{"formula": "cubic Si(100)/cubic BaZrO3(100) interface", "xc": "r2SCAN+rVV10 with HSE06 band edges", "ΔEv (Si relative to BaZrO3) [eV]": 3.30, "ΔEc (Si relative to BaZrO3) [eV]": -0.262}
{"formula": "film of tetragonal Ta5Si3(101) on trigonal AlPO4(10-10)", "xc": "r2SCAN+rVV10 with HSE06 band edges", "remark": "this method failed a lab check: a barrier's change between two metals on one substrate", "barrier height ΦBn [eV]": 0.702, "barrier height ΦBp [eV]": 7.14}